| compound | symmetry | theory | remark | enthalpy of mixing ΔH_mix from the P-3m1 end members MgYRh2Sn2 and MgYRh2Si2 [meV/atom] |
|---|---|---|---|---|
| monoclinic ordered MgYRh2Sn1.5Si0.5 | Cm, no. 8 | HSE06 hybrid DFT | doubtful: it includes the strain energy of another functional's geometry | 0.980 |